We ran r2SCAN meta-GGA on tetragonal Sr$_2$Nb$_8$O$_{11}$ (I4/mmm) and found that its formation energy is -2.5 eV per atom.
We ran r2SCAN meta-GGA on rhombohedral BiGaO$_3$ (R3c) and found that its formation energy is -1.6 eV per atom.
We ran r2SCAN meta-GGA on rhombohedral Nb$_2$CBi$_2$ (R$\bar{3}$m) and found that its formation energy is -0.3 eV per atom.
We ran r2SCAN meta-GGA on tetragonal Ti$_4$MoBC$_4$ (I4/m) and found that its formation energy is -0.8 eV per atom.
We ran r2SCAN meta-GGA on tetragonal Cu$_2$ZnSiSe$_4$ (I$\bar{4}$2m) and found that its formation energy is -0.5 eV per atom.
We ran r2SCAN meta-GGA on Sr3Hf2O7 (Cmc21) and found that its formation energy is -3.5 eV per atom.
We ran r2SCAN+rVV10 on trigonal Pd$_2$Bi$_3$Te (P$\bar{3}$m1) and found that its formation energy is -0.2 eV per atom.
We ran r2SCAN+rVV10 on orthorhombic K$_2$CdTe$_2$ (Ibam) and found that its formation energy is -1.0 eV per atom.
When hexagonal Pd$_2$SbPo (P$\bar{6}$m2) is calculated with r2SCAN+rVV10, the formation energy is -0.3 eV per atom.
We ran r2SCAN+rVV10 on tetragonal ZrAsSe (P4/nmm) and found that its formation energy is -1.2 eV per atom.
When monoclinic MgP$_2$ (P2$_1$/c) is calculated with r2SCAN meta-GGA, the formation energy is -0.5 eV per atom.
When tetragonal AgCuHgSiS$_4$ (I$\bar{4}$) is calculated with r2SCAN meta-GGA, the formation energy is -0.5 eV per atom.
We ran r2SCAN+rVV10 on orthorhombic Mg$_2$Al$_2$O$_5$ (Ima2) and found that its formation energy is -3.1 eV per atom.
We ran r2SCAN meta-GGA on orthorhombic Gd$_2$Os (Pnma) and found that its formation energy is -0.1 eV per atom.
We ran r2SCAN meta-GGA on anti-PbCl2-type Rb$_2$Te and found that its formation energy is -1.2 eV per atom.
We ran r2SCAN meta-GGA on tetragonal Nb$_5$In (P4/mmm) and found that its formation energy is 0.0 eV per atom.